DFT results

NH3 adsorbed on Ru(0001) precovered with 2.9 PF3 per nm² (1.02 nm² cell) was studied in rev-vdW-DF2 (remark: this method missed its lab check on clean surfaces), where its Ead (negative = bound) equals -1.37 eV and its change in adsorption energy relative to the clean surface (positive = weaker binding) equals -0.18 eV. AlEt3 adsorbed on fluorinated rutile TiO2(110), with 5.2 terminal F and 5.2 bridging F per nm² (coverage 0.87 per nm², intact) was studied in rev-vdW-DF2//r2SCAN+rVV10 (remark: not checked against measurements; the gap nearly closes, so it's sensitive to the cell and method; depends on the slab's thickness; counts from the monomer, though the vapour can be largely dimers; the surface is metastable, as it has a lower form; at best metastable, as a reacted form is lower in r2SCAN+rVV10), where its energy of adsorption, negative when adsorption is favorable equals -0.72 eV. SiH₃CH₃ adsorbed on Si-terminated CoSi₂(111) precovered with 5.4 Co per nm² (surface cell area 1.12 nm²) was studied in RPBE//rev-vdW-DF2 (remark: the same calculation in rev-vdW-DF2 missed its lab check on clean surfaces; an adsorbed state may be short-lived; it may split as it lands), where its Ead (negative = bound) equals -0.98 eV. CF₂O(ads) on Ir(100) was studied in optB88-vdW//rev-vdW-DF2 (remark: the same calculation in rev-vdW-DF2 missed its lab check), where its Ead (negative = bound) equals -0.69 eV and its E_form using H₂O, CH₄, HF and H₂ gases as references equals 1.99 eV. Within rev-vdW-DF2//r2SCAN+rVV10, Zr(NEtMe)4 adsorbed on bare GaN(10-10) (non-dissociative adsorption, θ = 0.55 nm⁻²) (remark: not checked against measurements; partly dissociated, with a bond stretched by over 18%) is found to have an energy of adsorption, negative when adsorption is favorable of -4.04 eV. Within rev-vdW-DF2, Rh(CH₂CHCH₂)₃(ads) on Rh(100) (remark: this method missed its lab check; a bond is so stretched that an adsorbate may be little more than its pieces) is found to have an Ead (negative = bound) of -4.21 eV and a formation energy referenced to solid Rh and gas-phase CH₄ and H₂ of 6.22 eV. Within rev-vdW-DF2, AlH3(N(CH3)3) adsorbed on Al/Sc-terminated Al3Sc(111) precovered with 3.0 (Cp) per nm² (surface cell area 2.03 nm²) (remark: this method missed its lab check on clean surfaces; the surface itself rearranges; may include a further rebuilding of the surface) is found to have an Ead (negative = bound) of -1.26 eV. Al(CH₃)₂Cl on EtCp-precovered (3.0 nm⁻²) Al/Ni-terminated NiAl(110) (surface cell area 1.64 nm²) was studied in optB88-vdW//rev-vdW-DF2 (remark: the same calculation in rev-vdW-DF2 missed its lab check on clean surfaces; it may split as it lands), where its Ead (negative = bound) equals -1.05 eV.